DFT results

Q: What does DFT-PBEsol give for InS2Y [R-3m, No. 166] (remark: doubtful)?
A: The mean electron mass is 0.89 electron masses.

Q: What does hybrid DFT (HSE06) give for AlGa3P3Sb [P3m1, No. 156]?
A: The mean electron mass is 0.20 electron masses.

Q: What does TASK give for CdLi2Se3SnTe [Cm, No. 8] (remark: doubtful)?
A: The mean electron mass is 0.27 electron masses.

Q: What does DFT (LDA) give for GaAl3As3Sb [Amm2] (remark: doubtful: the gap is so narrow that the bands may be inverted)?
A: The mean electron mass is 0.06 electron masses.

Q: What does DFT (LDA) give for YBiO2I2 [P4mm]?
A: The mean electron mass is 0.23 electron masses.

Q: What does r²SCAN+D3(BJ) give for GaSeI [P21/m]?
A: The mean electron mass is 0.39 electron masses.

Task: estimate the DFT (r2SCAN) result for HOScSe [P2_1/m, No. 11].
Answer: mean electron mass 1.25 electron masses

Task: estimate the WC result for ClCsHRb [R3m, No. 160].
Answer: mean electron mass 0.50 electron masses

Q: What does optB86b-vdW give for Be2MgSSe2 [Cc, No. 9]?
A: The mean electron mass is 0.39 electron masses.

Task: estimate the HISS result for Ga2In2S3Se2Te [P1, No. 1].
Answer: mean electron mass 0.21 electron masses

Q: What does DFT (LDA) give for ordered ZnS0.25Te0.75 [P3m1, No. 156]?
A: The mean electron mass is 0.11 electron masses.

Q: What does mTASK give for AlPS2Te2 [P1, No. 1]?
A: The mean electron mass is 0.77 electron masses.